Computed values

| Crystal | Symmetry | System | Functional | Remark | Result |
|---|---|---|---|---|---|
| Mn$_6$CN$_2$ | P-31m | external pressure of 5 GPa | DFT (r2SCAN) | - | near-Fermi-level density of states (DOS, window half-width ≈ 0.2 eV) 0.516 states/eV per atom; spin polarisation near the Fermi level -6.46 %; maximum local spin moment 2.453 μB |
| Au$_2$ZnSiSe$_2$Te$_2$ | C2 | - | DFT-PBEsol | without LO-TO splitting | highest optical phonon frequency at Γ 359 cm^-1 |
| Be$_2$CuScTe$_4$ | Aem2 | - | DFT-PBEsol | - | cell volume per atom 25.6 Å^3/atom |
| RbNa2P | Pmmn | on the lattice of CsNa2P | hybrid DFT (HSE06) | - | calculated band gap E$_g$ 0.64 eV |
| Cu2MnGeS4 | I-42m | - | PET-OMat-S (machine-learned potential) | - | bulk modulus B$_0$ 73 GPa |
| R-niobium(V) oxide | - | uniaxial [001] strain of +2.4% | GLLB-SC | doubtful | harmonic average of the effective mass of holes over crystal directions 2.515 m_e |
| HgMg$_4$Se$_2$Te$_3$ | R3m | uniaxial [11-20] strain of -0.8% | DFT-PBEsol | - | cell volume per atom 30.6 Å^3/atom |
| cubic PbTiO3 | Pm-3m | - | GW (G0W0@r2SCAN) | - | calculated band gap E$_g$ 3.16 eV |
| NiAl$_4$ | I4/m | - | EAM (force field) | - | cell volume per atom 14.2 Å^3/atom |
| RbKLiP | P2$_1$/m | - | hybrid DFT (HSE06) | doubtful | harmonic average of the effective mass of holes over crystal directions 3.904 m_e |
| Sc$_2$InGaN$_4$ | Ima2 | external pressure of 5 GPa | PET-MAD-S 1.6+D3(BJ) (machine-learned potential) | - | cell volume per atom 13.4 Å^3/atom |
| C$_9$H$_4$Cl$_3$IO | P-1 | external pressure of 1.5 GPa | DFT (LDA) | - | harmonic average of the effective mass of holes over crystal directions 2.265 m_e |